DFT results

Crystal  Symmetry  Theory  Remark  E_f [eV atom⁻¹]
HfZrSi2O8  I-4m2, No. 119  DFT-PBEsol  -  -3.29
ReCoP  Pnma, No. 62  DFT (LDA)  doubtful: it includes the strain energy of another functional's geometry  -0.45
NbMoCo2Si2  Pmn21, No. 31  WC  doubtful: it includes the strain energy of another functional's geometry  -0.64
Sc8AlGaN10  P-1, No. 2  SevenNet-0 (machine-learned potential)  -  -1.68